Relaxed structures from a DFT study of these cases:
- a C dangling bond (backed by three C, a C on a Si site of the top layer) with As in place of the C near the interface of SiO2 on the polar faces of 4H-SiC (model 4)
- a C dangling bond (backed by three C, a C on a Si site of the top layer) near the interface of SiO2 on the polar faces of 4H-SiC (model 4)

They can include metastable forms and reference structures, such as a clean host or a free molecule. Learned potentials proposed many of the starting structures, and made any amorphous part.

A periodic cell (AsC91H7O62Si118, charge +1, net moment 1 μB), relaxed in HSE06:
279
Lattice="11.0972 0 0 -0.4268 11.089 0 -0.2095 -0.4619 25.8273" pbc="T T T"
C 10.213 9.207 0.568
C 1.642 0.389 0.732
C 9.736 1.12 0.735
C 6.708 1.914 0.703
C 0.76 3.326 0.729
C 8.882 4.12 0.662
C 7.173 9.957 0.681
C 3.767 2.57 0.849
C 5.92 4.71 0.821
C 2.943 5.53 0.798
C -0.043 6.277 0.781
C 8.045 7.026 0.809
C 5.068 7.732 0.846
C 2.183 8.56 0.777
C 4.178 10.661 0.764
Si 6.316 0.147 1.265
Si 8.448 2.37 1.308
Si 1.68 6.788 1.322
Si 9.769 7.517 1.324
Si 0.802 9.741 1.324
Si 8.917 10.453 1.263
Si 3.347 0.837 1.392
Si 0.348 1.604 1.358
Si 2.476 3.813 1.37
Si 10.592 4.566 1.354
Si 7.625 5.3 1.389
Si 4.644 6 1.376
Si 6.769 8.236 1.394
Si 5.444 3.053 1.532
Si 3.84 8.968 1.532
C 6.351 0.125 3.205
C 0.363 1.595 3.248
C 8.47 2.347 3.223
C 10.602 4.554 3.25
C 1.663 6.788 3.236
C 9.765 7.521 3.231
C 0.795 9.722 3.229
C 8.911 10.457 3.19
C 3.355 0.843 3.282
C 2.49 3.809 3.271
C 7.624 5.29 3.278
C 4.656 6.013 3.279
C 6.776 8.254 3.278
C 5.477 3.056 3.367
C 3.81 8.983 3.366
Si 9.749 1.1 3.842
Si 1.642 0.359 3.872
Si 6.78 1.829 3.89
Si 3.759 2.57 3.918
Si 0.782 3.321 3.875
Si 8.904 4.058 3.878
Si 5.925 4.794 3.919
Si 2.933 5.539 3.871
Si -0.052 6.288 3.852
Si 8.062 7.021 3.877
Si 5.086 7.739 3.92
Si 2.075 8.496 3.891
Si 10.183 9.236 3.853
Si 7.203 9.983 3.851
Si 4.231 10.724 3.9
C 9.751 1.1 5.747
C -0.058 6.28 5.749
C 10.183 9.24 5.749
C 1.646 0.363 5.765
C 6.78 1.833 5.784
C 3.776 2.574 5.797
C 0.786 3.317 5.765
C 8.906 4.052 5.769
C 5.925 4.795 5.796
C 2.931 5.539 5.763
C 8.056 7.016 5.768
C 5.075 7.751 5.795
C 2.072 8.5 5.774
C 7.201 9.982 5.753
C 4.225 10.722 5.786
Si 8.056 0.606 6.402
Si 5.071 1.35 6.417
Si 2.067 2.092 6.398
Si 10.181 2.82 6.394
Si 7.206 3.559 6.409
Si 4.21 4.303 6.394
Si 1.219 5.045 6.374
Si 9.334 5.78 6.383
Si 6.349 6.52 6.407
Si 3.358 7.263 6.39
Si 0.363 8.006 6.383
Si 8.476 8.747 6.38
Si 5.501 9.484 6.404
Si 2.509 10.226 6.39
Si 10.606 10.964 6.379
C -0.06 -0.118 8.277
C 8.054 0.606 8.304
C 5.072 1.345 8.321
C 2.073 2.102 8.293
C 10.182 2.818 8.303
C 7.207 3.56 8.311
C 4.215 4.298 8.283
C 1.221 5.043 8.264
C 9.328 5.778 8.277
C 6.336 6.52 8.294
C 3.358 7.262 8.281
C 0.362 8.007 8.28
C 8.472 8.746 8.276
C 5.5 9.484 8.308
C 2.511 10.228 8.285
Si 1.653 0.376 8.882
Si 9.754 1.093 8.931
Si 6.783 1.838 8.934
Si 3.786 2.58 8.905
Si 0.787 3.333 8.906
Si 8.916 4.059 8.926
Si 5.918 4.791 8.901
Si 2.931 5.529 8.872
Si -0.06 6.269 8.877
Si 8.043 7.015 8.881
Si 5.061 7.759 8.912
Si 2.08 8.498 8.884
Si 10.177 9.25 8.883
Si 7.208 9.976 8.93
Si 4.216 10.704 8.93
C 2.934 5.519 10.747
C 1.657 0.387 10.761
C 9.749 1.087 10.842
C 6.788 1.836 10.842
C 3.791 2.574 10.815
C 0.782 3.34 10.813
C 8.919 4.064 10.836
C 5.913 4.788 10.793
C -0.056 6.269 10.754
C 8.035 7.016 10.751
C 5.057 7.759 10.81
C 2.08 8.496 10.764
C 10.179 9.256 10.762
C 7.209 9.978 10.837
C 4.217 10.694 10.848
Si 1.657 6.758 11.341
Si 9.757 7.515 11.313
Si 0.799 9.745 11.344
Si 3.359 0.845 11.405
Si 0.364 1.603 11.403
Si 5.503 3.066 11.417
Si 2.499 3.809 11.386
Si 7.619 5.297 11.403
Si 4.625 6.026 11.387
Si 6.776 8.25 11.422
Si 6.357 0.112 11.479
Si 8.497 2.344 11.483
Si 10.615 4.59 11.488
Si 3.759 8.96 11.474
Si 8.913 10.442 11.509
C 9.749 7.515 13.127
C 1.678 6.732 13.182
C 0.813 9.778 13.184
C 0.362 1.61 13.263
C 2.473 3.815 13.313
C 7.595 5.306 13.285
C 4.603 6.013 13.26
C 6.78 8.242 13.314
C 6.353 0.117 13.386
C 3.357 0.805 13.354
C 8.514 2.357 13.406
C 5.539 3.067 13.365
C 3.736 8.925 13.447
C 10.618 4.63 13.495
C 8.921 10.408 13.538
Si 8.115 7.029 13.815
Si 1.603 0.355 13.874
Si 5.886 4.841 13.898
Si 2.908 5.553 13.884
Si -0.011 6.494 13.927
Si 5.097 7.69 13.923
Si 1.882 8.434 13.926
Si 10.333 9.091 13.931
Si 9.796 1.096 13.994
Si 6.836 1.83 14.025
As 3.783 2.573 13.976
Si 0.767 3.305 13.971
Si 8.861 4.13 14.019
Si 4.22 10.65 13.983
Si 7.144 9.926 14.066
C 0.368 8.018 15.145
O 8.45 6.986 15.422
O 1.475 0.434 15.514
O 5.678 4.918 15.517
O 2.823 5.471 15.506
O 5.37 7.501 15.536
O 10.05 1.197 15.624
O 6.974 1.901 15.646
O 0.857 3.012 15.599
O 8.6 4.365 15.637
O 4.253 10.612 15.617
O 6.767 9.845 15.688
Si 0.452 1.529 16.183
H 0.362 8.069 16.226
Si 8.468 5.76 16.489
Si 5.618 6.219 16.513
Si 5.457 10.179 16.63
Si 2.905 5.505 17.125
Si 6.738 1.83 17.247
O 7.056 6.043 17.287
O 9.798 5.747 17.386
O 5.53 2.848 17.547
O 1.449 6.093 17.532
O 4.312 6.275 17.468
O 6.246 0.342 17.562
O 0.558 1.455 17.762
O 4.879 9.174 17.776
O 3.221 4.105 17.864
O 8.015 2.004 18.229
Si -0.018 6.213 18.24
Si 4.484 3.419 18.635
O -0.343 7.769 18.559
O 10.506 10.381 19.134
Si 0.242 0.871 19.235
Si 4.579 9.605 19.331
O 3.938 -0.277 19.466
O 3.759 2.271 19.455
O 5.413 4.298 19.648
O 0.044 5.246 19.551
Si -0.018 8.95 19.618
O 10.118 1.766 19.817
Si 8.499 1.958 19.795
O 1.581 8.999 19.761
O 5.956 9.987 20.02
O 1.597 0.942 20.112
Si 3.215 0.969 20.19
O 2.241 6.462 20.237
O 4.02 8.352 20.194
O 7.926 3.371 20.383
Si 2.521 8.013 20.631
O 7.948 0.754 20.74
Si 6.447 3.891 20.845
Si 1.073 5.455 20.767
O 8.252 9.279 20.955
O 10.565 8.483 21.078
Si 7.059 10.339 21.104
O 1.787 4.153 21.412
O 5.807 2.607 21.58
O 8.571 6.754 21.738
O 3.656 1.099 21.752
Si 9.152 8.26 21.808
O 6.548 5.146 21.852
O 0.379 6.181 22.033
O 2.137 8.201 22.207
Si 4.58 2.18 22.515
O 6.539 10.064 22.617
Si 7.48 6.106 22.75
O 3.796 3.532 22.925
Si 2.437 4.365 22.901
Si 1.377 7.017 23.03
O 2.591 5.943 23.305
O 6.626 7.375 23.378
O 9.199 8.563 23.412
Si 6.237 8.938 23.747
O 5.205 1.571 23.887
O 8.215 5.172 23.896
O 4.634 9.03 23.977
O 0.96 1.417 24.135
O 7.658 2.549 24.075
O 10.124 3.28 24.114
O 1.497 3.892 24.098
O -0.01 10.048 24.096
O 2.968 -0.341 24.172
O 0.333 7.459 24.184
Si 10.38 8.672 24.526
Si 8.649 3.739 24.592
Si 1.468 0 24.703
Si 0.468 2.842 24.707
Si 6.271 2.284 24.877
Si 3.46 9.624 24.901
O 7.03 9.443 25.07
O 5.745 3.837 25.25
O 2.448 8.333 25.236
H 9.537 0.672 25.463
H 2.765 5.076 25.535
H -0.252 5.804 25.514
H 7.797 6.557 25.546
H 3.627 2.118 25.584
H 4.797 7.281 25.581

A periodic cell (AsC91H7O62Si118), relaxed in HSE06:
279
Lattice="11.0972 0 0 -0.4268 11.089 0 -0.2095 -0.4619 25.8273" pbc="T T T"
C 10.214 9.21 0.566
C 1.643 0.39 0.732
C 9.736 1.121 0.734
C 6.708 1.916 0.701
C 0.76 3.328 0.728
C 8.883 4.121 0.661
C 7.174 9.958 0.682
C 3.768 2.572 0.848
C 5.92 4.712 0.821
C 2.944 5.532 0.797
C -0.042 6.279 0.779
C 8.046 7.028 0.808
C 5.068 7.734 0.845
C 2.184 8.562 0.777
C 4.179 10.663 0.763
Si 6.316 0.148 1.268
Si 8.448 2.371 1.31
Si 1.681 6.789 1.324
Si 9.769 7.518 1.326
Si 0.803 9.743 1.326
Si 8.917 10.455 1.266
Si 3.348 0.839 1.395
Si 0.349 1.606 1.361
Si 2.477 3.815 1.373
Si 10.592 4.569 1.356
Si 7.624 5.302 1.391
Si 4.644 6.002 1.379
Si 6.77 8.237 1.397
Si 5.444 3.054 1.534
Si 3.841 8.969 1.534
C 6.351 0.127 3.204
C 0.363 1.597 3.247
C 8.469 2.348 3.222
C 10.602 4.556 3.248
C 1.664 6.79 3.235
C 9.765 7.523 3.23
C 0.795 9.724 3.227
C 8.911 10.459 3.189
C 3.355 0.845 3.281
C 2.49 3.811 3.27
C 7.624 5.292 3.277
C 4.656 6.015 3.278
C 6.776 8.255 3.278
C 5.477 3.058 3.365
C 3.81 8.985 3.365
Si 9.749 1.102 3.847
Si 1.642 0.361 3.877
Si 6.78 1.83 3.895
Si 3.759 2.571 3.923
Si 0.783 3.323 3.88
Si 8.903 4.059 3.882
Si 5.925 4.796 3.923
Si 2.933 5.54 3.876
Si -0.052 6.29 3.856
Si 8.062 7.023 3.881
Si 5.086 7.74 3.924
Si 2.076 8.498 3.894
Si 10.184 9.238 3.857
Si 7.203 9.985 3.855
Si 4.231 10.726 3.905
C 9.751 1.101 5.745
C -0.058 6.282 5.747
C 10.183 9.242 5.747
C 1.646 0.365 5.763
C 6.779 1.835 5.783
C 3.776 2.575 5.795
C 0.786 3.318 5.763
C 8.905 4.053 5.768
C 5.925 4.796 5.795
C 2.931 5.54 5.761
C 8.055 7.018 5.766
C 5.075 7.752 5.794
C 2.072 8.501 5.772
C 7.2 9.984 5.751
C 4.225 10.724 5.785
Si 8.056 0.608 6.407
Si 5.07 1.352 6.424
Si 2.068 2.094 6.405
Si 10.181 2.821 6.4
Si 7.205 3.561 6.415
Si 4.21 4.304 6.402
Si 1.22 5.045 6.38
Si 9.334 5.781 6.387
Si 6.348 6.521 6.412
Si 3.358 7.264 6.396
Si 0.363 8.008 6.387
Si 8.476 8.749 6.384
Si 5.501 9.486 6.409
Si 2.509 10.228 6.396
Si 10.607 10.966 6.384
C -0.06 -0.116 8.275
C 8.053 0.608 8.303
C 5.071 1.348 8.32
C 2.074 2.104 8.292
C 10.182 2.82 8.301
C 7.207 3.561 8.309
C 4.214 4.298 8.283
C 1.22 5.044 8.263
C 9.327 5.779 8.275
C 6.335 6.52 8.292
C 3.357 7.263 8.28
C 0.362 8.009 8.278
C 8.471 8.748 8.274
C 5.499 9.485 8.306
C 2.511 10.23 8.284
Si 1.654 0.379 8.893
Si 9.753 1.094 8.937
Si 6.78 1.839 8.945
Si 3.786 2.581 8.925
Si 0.789 3.333 8.918
Si 8.915 4.059 8.931
Si 5.916 4.791 8.912
Si 2.932 5.527 8.882
Si -0.059 6.27 8.881
Si 8.041 7.016 8.885
Si 5.06 7.76 8.917
Si 2.08 8.5 8.888
Si 10.177 9.252 8.886
Si 7.207 9.978 8.935
Si 4.215 10.708 8.941
C 2.934 5.516 10.747
C 8.034 7.017 10.749
C 1.66 0.391 10.759
C 9.749 1.089 10.84
C 6.784 1.839 10.839
C 3.79 2.575 10.815
C 0.784 3.341 10.811
C 8.918 4.065 10.833
C 5.911 4.786 10.792
C -0.056 6.271 10.751
C 5.056 7.76 10.808
C 2.079 8.498 10.761
C 10.179 9.258 10.76
C 7.208 9.98 10.836
C 4.216 10.698 10.844
Si 1.66 6.756 11.341
Si 9.757 7.516 11.312
Si 0.801 9.752 11.345
Si 3.363 0.857 11.445
Si 0.368 1.605 11.406
Si 2.506 3.8 11.427
Si 7.614 5.296 11.405
Si 4.623 6.023 11.39
Si 6.773 8.252 11.423
Si 6.353 0.117 11.481
Si 8.492 2.344 11.485
Si 5.491 3.063 11.458
Si 10.618 4.588 11.489
Si 3.759 8.965 11.475
Si 8.912 10.444 11.511
C 9.747 7.519 13.125
C 1.678 6.734 13.178
C 0.81 9.781 13.183
C 3.361 0.825 13.345
C 0.363 1.612 13.262
C 2.486 3.803 13.315
C 7.594 5.31 13.283
C 4.602 6.013 13.259
C 6.778 8.245 13.313
C 6.349 0.121 13.384
C 8.513 2.358 13.404
C 5.52 3.064 13.359
C 3.735 8.926 13.44
C 10.616 4.632 13.488
C 8.919 10.411 13.533
Si 8.112 7.031 13.808
Si 1.63 0.367 13.863
Si 5.878 4.817 13.885
Si 2.902 5.529 13.87
Si -0.01 6.494 13.917
Si 5.091 7.689 13.916
Si 1.882 8.435 13.915
Si 10.334 9.097 13.925
Si 9.798 1.101 13.988
Si 6.814 1.854 14.009
Si 0.789 3.315 13.958
Si 8.862 4.132 14.01
Si 4.196 10.669 13.966
Si 7.137 9.936 14.06
As 3.783 2.571 14.243
C 0.368 8.019 15.139
O 8.449 6.993 15.419
O 1.473 0.437 15.508
O 5.69 4.927 15.511
O 2.819 5.496 15.502
O 5.368 7.511 15.534
O 10.046 1.19 15.622
O 6.975 1.906 15.639
O 0.833 3.025 15.595
O 8.607 4.369 15.634
O 4.242 10.593 15.606
O 6.77 9.856 15.689
Si 0.451 1.535 16.163
H 0.364 8.071 16.219
Si 8.467 5.764 16.478
Si 5.623 6.223 16.499
Si 5.448 10.185 16.612
Si 2.911 5.512 17.111
Si 6.734 1.832 17.231
O 7.059 6.051 17.286
O 9.795 5.756 17.386
O 1.456 6.104 17.54
O 4.321 6.274 17.466
O 6.216 0.353 17.552
O 5.559 2.877 17.57
O 0.554 1.46 17.749
O 4.883 9.18 17.775
O 3.216 4.118 17.874
O 8.017 1.98 18.221
Si -0.016 6.219 18.228
Si 4.486 3.435 18.629
O -0.343 7.773 18.565
O 10.508 10.389 19.136
Si 0.243 0.881 19.219
Si 4.579 9.617 19.32
O 3.932 -0.271 19.465
O 3.77 2.28 19.454
O 0.047 5.255 19.547
Si -0.018 8.958 19.615
O 5.397 4.316 19.665
O 10.118 1.772 19.814
Si 8.499 1.955 19.782
O 1.581 9.005 19.764
O 5.95 10.006 20.023
O 1.597 0.957 20.103
Si 3.215 0.98 20.18
O 2.251 6.468 20.243
O 4.024 8.365 20.194
O 7.919 3.369 20.369
Si 2.526 8.021 20.628
O 7.958 0.757 20.747
Si 6.445 3.894 20.839
Si 1.077 5.463 20.759
O 8.242 9.273 20.953
O 10.565 8.498 21.08
Si 7.058 10.345 21.103
O 1.786 4.16 21.41
O 5.81 2.613 21.585
O 3.652 1.108 21.747
O 8.58 6.756 21.742
Si 9.153 8.266 21.807
O 6.558 5.146 21.853
O 0.382 6.188 22.027
O 2.142 8.208 22.206
Si 4.577 2.185 22.511
O 6.542 10.068 22.618
Si 7.487 6.107 22.75
O 3.791 3.536 22.927
Si 2.434 4.371 22.899
Si 1.378 7.024 23.024
O 2.589 5.948 23.306
O 6.63 7.376 23.377
O 9.198 8.572 23.41
Si 6.24 8.94 23.746
O 5.201 1.575 23.885
O 8.22 5.174 23.898
O 4.635 9.031 23.976
O 0.968 1.421 24.135
O 7.656 2.551 24.074
O 10.123 3.274 24.114
O 1.49 3.899 24.094
O -0.01 10.054 24.096
O 2.969 -0.342 24.171
O 0.331 7.466 24.178
Si 10.379 8.678 24.525
Si 8.649 3.739 24.595
Si 1.471 0.003 24.705
Si 0.469 2.845 24.709
Si 6.268 2.286 24.876
Si 3.462 9.624 24.902
O 7.031 9.444 25.07
O 5.744 3.84 25.248
O 2.448 8.335 25.233
H 9.537 0.674 25.463
H 2.766 5.077 25.534
H -0.251 5.806 25.513
H 7.797 6.559 25.545
H 3.628 2.12 25.583
H 4.797 7.282 25.58

A periodic cell (AsC91H7O62Si118, charge -2), relaxed in HSE06:
279
Lattice="11.0972 0 0 -0.4268 11.089 0 -0.2095 -0.4619 25.8273" pbc="T T T"
C 10.211 9.207 0.562
C 1.643 0.386 0.726
C 9.734 1.117 0.73
C 6.704 1.91 0.694
C 0.759 3.324 0.721
C 8.881 4.116 0.657
C 7.174 9.95 0.693
C 3.766 2.567 0.842
C 5.918 4.707 0.815
C 2.942 5.527 0.79
C -0.044 6.275 0.774
C 8.043 7.024 0.803
C 5.068 7.729 0.842
C 2.184 8.556 0.773
C 4.178 10.657 0.758
Si 6.314 0.143 1.273
Si 8.445 2.366 1.312
Si 1.679 6.784 1.326
Si 9.767 7.514 1.326
Si 0.803 9.739 1.327
Si 8.916 10.451 1.274
Si 3.347 0.835 1.396
Si 0.347 1.602 1.361
Si 2.476 3.811 1.374
Si 10.591 4.565 1.357
Si 7.622 5.298 1.39
Si 4.642 5.997 1.38
Si 6.768 8.231 1.406
Si 5.442 3.05 1.533
Si 3.839 8.964 1.536
C 6.348 0.123 3.201
C 0.361 1.594 3.241
C 8.466 2.344 3.216
C 10.6 4.553 3.242
C 1.661 6.786 3.229
C 9.762 7.52 3.224
C 0.793 9.721 3.221
C 8.91 10.456 3.187
C 3.353 0.841 3.275
C 2.487 3.808 3.264
C 7.621 5.288 3.27
C 4.654 6.011 3.272
C 6.774 8.251 3.277
C 5.475 3.054 3.359
C 3.808 8.982 3.361
Si 1.639 0.358 3.881
Si 9.747 1.099 3.852
Si 6.777 1.828 3.901
Si 3.757 2.569 3.927
Si 0.78 3.32 3.884
Si 8.9 4.056 3.886
Si 5.922 4.793 3.928
Si 2.93 5.537 3.88
Si -0.055 6.287 3.861
Si 8.06 7.018 3.887
Si 5.083 7.737 3.929
Si 2.073 8.495 3.898
Si 10.182 9.235 3.862
Si 7.201 9.981 3.861
Si 4.228 10.723 3.911
C 9.748 1.099 5.739
C -0.061 6.28 5.74
C 10.181 9.24 5.742
C 7.198 9.982 5.747
C 1.643 0.363 5.757
C 6.777 1.832 5.777
C 3.773 2.573 5.787
C 0.782 3.316 5.756
C 8.9 4.052 5.76
C 5.922 4.794 5.789
C 2.928 5.538 5.754
C 8.053 7.014 5.761
C 5.073 7.75 5.788
C 2.068 8.5 5.765
C 4.222 10.723 5.779
Si 8.053 0.606 6.416
Si 5.067 1.35 6.434
Si 2.066 2.092 6.412
Si 10.175 2.819 6.405
Si 7.202 3.558 6.424
Si 4.207 4.301 6.409
Si 1.216 5.043 6.386
Si 9.331 5.777 6.395
Si 6.345 6.518 6.419
Si 3.355 7.264 6.4
Si 0.36 8.005 6.394
Si 8.475 8.745 6.39
Si 5.498 9.484 6.417
Si 2.506 10.228 6.404
Si 10.604 10.966 6.393
C -0.062 -0.115 8.272
C 8.05 0.606 8.298
C 5.068 1.348 8.313
C 2.072 2.103 8.284
C 10.171 2.817 8.288
C 7.202 3.558 8.306
C 4.21 4.296 8.276
C 1.216 5.042 8.254
C 9.324 5.775 8.273
C 6.332 6.518 8.287
C 3.354 7.267 8.268
C 0.36 8.007 8.273
C 8.472 8.744 8.266
C 5.497 9.485 8.3
C 2.51 10.232 8.278
Si 1.655 0.382 8.907
Si 9.748 1.095 8.95
Si 3.781 2.581 8.947
Si 0.778 3.327 8.921
Si 8.909 4.054 8.948
Si 5.911 4.787 8.925
Si 2.929 5.531 8.887
Si -0.061 6.266 8.893
Si 8.038 7.013 8.893
Si 5.056 7.76 8.925
Si 2.079 8.503 8.898
Si 10.177 9.252 8.895
Si 7.206 9.975 8.939
Si 6.773 1.837 8.963
Si 4.214 10.711 8.957
C 2.932 5.529 10.723
C 8.031 7.014 10.747
C 1.662 0.395 10.76
C 9.741 1.09 10.84
C 6.772 1.838 10.841
C 3.776 2.587 10.815
C 0.763 3.332 10.778
C 8.911 4.064 10.836
C 5.906 4.785 10.788
C -0.059 6.268 10.751
C 5.052 7.763 10.801
C 2.075 8.505 10.755
C 10.179 9.259 10.757
C 7.21 9.974 10.821
C 4.213 10.706 10.841
Si 9.756 7.516 11.316
Si 0.366 1.615 11.412
Si 7.603 5.29 11.415
Si 4.612 6.02 11.392
Si 1.661 6.758 11.351
Si 6.768 8.252 11.423
Si 0.804 9.763 11.354
Si 6.355 0.111 11.489
Si 3.367 0.879 11.481
Si 8.475 2.342 11.512
Si 5.468 3.063 11.491
Si 2.466 3.826 11.458
Si 10.622 4.58 11.513
Si 3.755 8.975 11.487
Si 8.909 10.447 11.514
C 9.735 7.535 13.123
C 2.313 3.955 13.212
C 1.662 6.801 13.174
C 0.804 9.819 13.185
C 0.354 1.632 13.261
C 7.564 5.315 13.287
C 4.58 6.022 13.253
C 6.772 8.242 13.308
C 6.372 0.088 13.37
C 3.377 0.794 13.351
C 8.493 2.346 13.418
C 5.554 3.071 13.355
C 3.739 8.932 13.424
C 10.557 4.646 13.495
C 8.921 10.417 13.524
Si 2.858 5.515 13.827
Si 8.102 7.029 13.798
Si 1.651 0.417 13.853
Si 0.8 3.36 13.928
Si 5.833 4.805 13.871
Si -0.014 6.506 13.904
Si 5.07 7.693 13.902
Si 1.883 8.474 13.908
Si 10.336 9.116 13.915
Si 9.791 1.118 13.982
Si 8.826 4.125 14.009
Si 7.149 9.931 14.044
Si 4.215 10.694 13.996
Si 6.739 1.824 14.066
As 4.172 2.211 14.56
C 0.36 8.043 15.136
O 8.439 7.01 15.415
O 1.496 0.475 15.508
O 5.685 4.936 15.51
O 2.805 5.542 15.48
O 5.367 7.527 15.53
O 10.057 1.173 15.621
O 0.794 3.068 15.587
O 8.594 4.383 15.646
O 4.22 10.34 15.62
O 7.178 1.909 15.678
O 6.819 9.85 15.694
Si 0.457 1.572 16.128
H 0.34 8.101 16.217
Si 8.454 5.779 16.465
Si 5.619 6.234 16.481
Si 5.473 10.113 16.595
Si 2.922 5.507 17.067
Si 6.767 1.789 17.214
O 7.052 6.07 17.287
O 9.78 5.785 17.398
O 6.157 0.338 17.5
O 4.321 6.276 17.463
O 5.633 2.88 17.58
O 1.472 6.087 17.558
O 0.554 1.49 17.732
O 3.249 4.111 17.841
O 4.993 9.133 17.836
Si -0.008 6.229 18.203
O 8.008 1.871 18.282
Si 4.523 3.44 18.589
O -0.311 7.789 18.564
O 10.526 10.408 19.137
Si 0.261 0.906 19.189
Si 4.608 9.641 19.326
O 3.924 -0.272 19.417
O 3.812 2.291 19.44
O 0.047 5.288 19.549
Si -0.003 8.975 19.607
O 5.411 4.323 19.657
O 10.147 1.785 19.83
Si 8.524 1.936 19.811
O 1.592 9.026 19.795
O 1.618 0.981 20.077
Si 3.234 0.99 20.138
O 5.92 10.127 20.087
O 4.049 8.409 20.239
O 2.277 6.493 20.262
O 7.933 3.359 20.376
Si 2.548 8.046 20.646
Si 1.087 5.491 20.745
O 8.039 0.762 20.843
Si 6.455 3.893 20.821
O 8.196 9.234 20.95
O 10.554 8.521 21.072
Si 7.071 10.365 21.142
O 1.786 4.179 21.398
O 5.817 2.623 21.588
O 3.669 1.1 21.716
O 6.57 5.143 21.846
O 8.601 6.742 21.751
Si 9.151 8.262 21.798
O 0.393 6.208 22.024
O 2.156 8.221 22.228
Si 4.576 2.181 22.492
Si 7.497 6.096 22.747
O 6.568 10.071 22.659
O 3.773 3.521 22.922
Si 2.426 4.373 22.889
Si 1.386 7.032 23.029
O 2.592 5.946 23.31
O 6.638 7.366 23.374
O 9.198 8.577 23.403
Si 6.249 8.927 23.759
O 5.195 1.573 23.873
O 8.227 5.162 23.896
O 4.643 9.021 23.979
O 0.989 1.422 24.131
O 7.648 2.544 24.071
O 10.115 3.246 24.11
O 1.468 3.907 24.076
O -0.013 10.058 24.093
O 2.971 -0.354 24.165
O 0.33 7.469 24.178
Si 10.376 8.68 24.523
Si 8.647 3.724 24.596
Si 1.475 -0.001 24.704
Si 0.469 2.839 24.705
Si 6.259 2.28 24.871
Si 3.465 9.616 24.901
O 7.038 9.417 25.084
O 5.738 3.835 25.24
O 2.449 8.326 25.228
H 9.533 0.666 25.459
H 2.764 5.074 25.528
H -0.254 5.802 25.507
H 7.792 6.56 25.541
H 3.623 2.115 25.577
H 4.8 7.278 25.578
